At the DD-r2SCANH with spin-orbit coupling level, Na8La10N2S17 (space group Cm) shows a calculated E_g of 2.39 eV.

At the GW (G₀W₀@r2SCAN) level, HoWO4Cl (space group P4/nmm) (remark: 4f levels left out) shows a calculated E_g of 7.03 eV.